Crystal, Symmetry, Functional, ΔE_f [eV atom⁻¹]
Al4Cu, R-3m, HSE06, -0.05